At the r2SCAN+rVV10 level, Ce-alloyed polar Pca2₁ Hf0.5Zr0.5O2 with Ce on 6.25% of cation sites ((001) film with ε_xx = ε_yy = -1% in the film plane, one Hf15Zr15Ce2O64 SQS supercell, homogeneous reversal via space group Pbcm, O atoms traversing the cation planes) (remark: this method missed its lab check; real films switch at far lower fields) shows a forward-switching intrinsic E_c, from the steepest gradient of the energy–polarization path of 16.5 MV/cm and a backward intrinsic coercive field (maximum-slope estimate from the switching path) of 16.7 MV/cm.
According to r2SCAN+rVV10, polar orthorhombic (Pca21) HfO2 with Ba on 3.12% of the cation sites and compensating vacancies on 1.56% of the O sites ((111) film at +3% biaxial strain, one quasi-random Hf31BaO63 cell, uniform polarization reversal with oxygen crossing the cation planes, through Pbcm) (remark: this method missed its lab check; real films switch at far lower fields) has a forward-switching intrinsic E_c, from the steepest gradient of the energy–polarization path of 18.6 MV/cm and a backward intrinsic coercive field (maximum-slope estimate from the switching path) of 16.4 MV/cm.
At the DFT (PBEsol) level, polar orthorhombic (Pca21) Hf0.5Zr0.5O2 ((111) film at +3% biaxial strain, one quasi-random Hf16Zr16O64 cell, uniform polarization reversal through the tetragonal structure) (remark: the same calculation in r2SCAN+rVV10 missed its lab check; the tetragonal structure is no minimum here, so the path may pass by others; real films switch at far lower fields) shows a forward-switching intrinsic E_c, from the steepest gradient of the energy–polarization path of 6.9 MV/cm and a backward intrinsic coercive field (maximum-slope estimate from the switching path) of 6.6 MV/cm.
According to r2SCAN+rVV10, Hf0.5Zr0.5O2 (polar orthorhombic Pca2₁) doped with Gd on 6.25% of the cation sublattice and charge-balanced by vacancies on 1.56% of O sites ((111) epitaxial film, biaxial strain of +1%, alloy modelled by one Hf15Zr15Gd2O63 SQS, spatially uniform switching via a tetragonal structure) (remark: this method missed its lab check; the tetragonal structure is distorted; real films switch at far lower fields) has a forward-switching intrinsic E_c, from the steepest gradient of the energy–polarization path of 10.6 MV/cm and a backward intrinsic coercive field (maximum-slope estimate from the switching path) of 7.9 MV/cm.